Calculated properties

Ru4CoIr7 [C2]; v2-sregTM; density of states N(E) averaged over approximately E$_F$ ± 0.4 eV: 0.964 states/eV per atom
Fe$_4$Co$_3$PdB$_4$ [#38]; r²SCAN; density of states N(E) averaged over approximately E$_F$ ± 0.4 eV: 0.507 states/eV per atom; spin polarisation near the Fermi level: -51.45 %; largest on-site spin moment: 2.600 Bohr magnetons
BiSb$_3$S$_3$ [#166], biaxially strained by +1% in the (0001) plane; HSE06+D3(BJ); density of states N(E) averaged over approximately E$_F$ ± 0.4 eV: 0.073 states/eV per atom
Co$_4$Si [#87], spin-restricted; PBEsol+SOC; density of states N(E) averaged over approximately E$_F$ ± 0.4 eV: 1.560 states/eV per atom
ordered Ta$_{1.5}$Nb$_{0.5}$Mo [#139], I4/mmm chemical order, 56% hetero-pairs; optB88-vdW; density of states N(E) averaged over approximately E$_F$ ± 0.4 eV: 1.004 states/eV per atom
Mo$_3$VTe$_8$ [#25]; r²SCAN+rVV10; density of states N(E) averaged over approximately E$_F$ ± 0.4 eV: 0.345 states/eV per atom; spin polarisation near the Fermi level: -11.95 %; modulus of rigidity (Hill average): 25.88 GPa; Young's modulus (Voigt–Reuss–Hill average): 63.01 GPa; largest on-site spin moment: 1.247 Bohr magnetons; Poisson's ratio ν$_H$ in the Hill approximation: 0.217
Y$_3$ScPt$_4$Ag$_4$ [#8], +1.2% uniaxial deformation along [100]; r²SCAN+SOC; density of states N(E) averaged over approximately E$_F$ ± 0.4 eV: 0.445 states/eV per atom
ordered V$_3$Te$_{0.5}$Se$_{0.5}$ [#143]; r²SCAN; density of states N(E) averaged over approximately E$_F$ ± 0.4 eV: 0.599 states/eV per atom
Au$_6$Cu$_5$ [#71]; SG4; density of states N(E) averaged over approximately E$_F$ ± 0.4 eV: 0.296 states/eV per atom
ScPd$_2$Sb [#225]; MN15-L; density of states N(E) averaged over approximately E$_F$ ± 0.4 eV: 0.279 states/eV per atom
TaIrGe [#111]; HSE06; density of states N(E) averaged over approximately E$_F$ ± 0.4 eV: 0.077 states/eV per atom
Fe$_7$Co$_3$PdNi$_3$ [#99]; r²SCAN-L; density of states N(E) averaged over approximately E$_F$ ± 0.4 eV: 0.806 states/eV per atom; spin polarisation near the Fermi level: -62.71 %; largest on-site spin moment: 2.831 Bohr magnetons
Ag$_5$BiO$_5$ [#12]; PBEsol; density of states N(E) averaged over approximately E$_F$ ± 0.4 eV: 0.343 states/eV per atom
MgIr$_2$Se$_6$ [#65]; MS1; density of states N(E) averaged over approximately E$_F$ ± 0.4 eV: 0.785 states/eV per atom
MgScAu$_4$Zn$_2$ [#166], R$\bar{3}$m chemical order, 100% hetero-pairs; PBEsol; density of states N(E) averaged over approximately E$_F$ ± 0.4 eV: 0.355 states/eV per atom
ordered SrNiSn$_{0.5}$Si$_{1.5}$ [#8], -0.75% uniaxial deformation along [100]; r²SCAN; density of states N(E) averaged over approximately E$_F$ ± 0.4 eV: 0.415 states/eV per atom; strain-induced change in total energy: 0.354 meV/atom; uniaxial stress (tension positive): -0.770 GPa